Simulation summary

According to HSE06, an O atom (bonded to 2 Al at 1.73 to 1.78 Å and 1 Zn at 2.10 Å; 2.6 Å from the defect's centre; 0.2 Å into the amorphous InGaZn4O7 from the interface) at C on O's site with added H (charge -1; 1.6 Å into the amorphous InGaZn4O7 from the interface) in a stack of amorphous Al2O3 on amorphous InGaZn4O7 (remark: one small model of the interface; a lower structure may be missing) has an intrinsic-atomic-orbital (IAO) charge of O (ground state) of -1.02 e.
According to LAK on r²SCAN geometries, N-doped Si$_3$Ge (P-4m2, 2.08% of Si sites substituted, 7.5×10²⁰ cm⁻³) (ordered alloy, periodic array of neutral dopants, site beside 4 Si, at the undoped r2SCAN lattice, site symmetry m, no spin-orbit coupling) (remark: not checked against measurements; other states lie between the host-like edges) has a calculated change in the band gap on doping (between the host-like band edges) of 0.051 eV.
According to rev-vdW-DF2, (CH$_3$)$_3$CN overlayer on W(110) (cell cross-section 1.14 nm^2) (remark: the surface itself rearranges; a forced packing, past saturation) has a work function (4.4 per nm²) of 3.25 eV and a mean Bader charge per adsorbate (4.4 per nm²) of -0.95 e.
At the ωB97M-V/SMD//B3LYP-D4 level, the formation of H$_2$O and SiHF$_2$(OH) from SiH$_2$F$_2$ and H$_2$O$_2$ in aqueous solution (1 M undissociated species in pure water, implicit solvent only) (remark: checked against only a few measurements) shows a Gibbs energy of reaction at 25 °C of -453.9 kJ/mol and an electronic energy of reaction of -470.4 kJ/mol.
At the rev-vdW-DF2 level, the dissociation of adsorbed Ta(NH)Br$_4$ to adsorbed TaBr$_4$ and NH on N-terminated ε-TaN(10-11) (remark: this method puts whole depositions too far uphill) shows a reaction energy (each species adsorbed separately) of -0.56 eV.
At the HSE06 on r²SCAN geometries level, an O atom (bonded to 1 In and 3 Zn; to 1 In and 2 Zn without the defect; 3.71 Å from the defect) at interstitial H (charge -1; as H on metal; nearest metals Zn at 1.6 Å, In at 1.9 Å, Zn at 2.4 Å, Zn at 2.7 Å and In at 2.8 Å) in a-InZnO (In:Zn = 1:1) (remark: such values missed their lab check; a learned potential made the glass; usually not the lowest form at this charge) shows a quadrupole coupling C_Q of ¹⁷O of 3.39 MHz.
According to RPBE//r²SCAN+rVV10, the reaction EtI → C2H4I* + H* (by C-H scission; EtI = iodoethane) on Cu(111) (clean surface) (simulation cell cross-section 0.88 nm²) (remark: not checked against measurements) has a reaction energy (from the separated reactants to the adsorbed products, with the surface annealed) of 1.22 eV.
At the ωB97M-V//ωB97X-D3(BJ) level, gas-phase elimination of an atomic fluorine anion from CoFCl$_2$⁻ to leave CoCl$_2$ (remark: not checked against measurements) shows a dissociation energy at 0 K of 3.71 eV.
According to r²SCAN-D4//ωB97X-D3(BJ), gaseous RuOBr (name: bromooxoruthenium) (remark: a ground state's spin is unsure) has an electronic energy of the doublet relative to the quartet of 0.22 eV.
According to RPBE//r²SCAN+rVV10, the reaction O(surface) + Br2(g) → 2 Br(surface) + 1/2 O2(g) on initially pristine wurtzite-phase ZnO (10-10) after 1 O → 2 Br exchange at 6.0 O per nm² (1.34 nm^2 surface supercell) (remark: not checked against measurements) has a mean reaction energy (from zero up to this coverage) of -0.03 eV.
At the HSE06 at r²SCAN's lattice level, an O–Be defect pair (O$_{\mathrm{N}}$–Be$_{\mathrm{Ga}}$) in alpha-GaN (charge 0, C3v symmetry, local vibrational mode: the 2nd highest of 4, 2-fold degenerate, in a phonon gap) (remark: its lab check passed, but had no case like this) shows a harmonic wavenumber of 503 cm-1.
According to r²SCAN+rVV10, atomic F adsorbed on Pt(111), with a quarter layer of O in fcc hollows (2×2) (adsorbate loading of 0.94 per nm²) (remark: the program warned about an electronic state) has a deformation energy of the surface of 0.02 eV, an interaction energy of the deformed adsorbate and surface of -3.03 eV, a nonlocal dispersion term of the adsorption energy of -0.10 eV, a zero-point energy change on adsorption of 0.04 eV and a highest harmonic wavenumber of the adsorbate of 506 cm-1.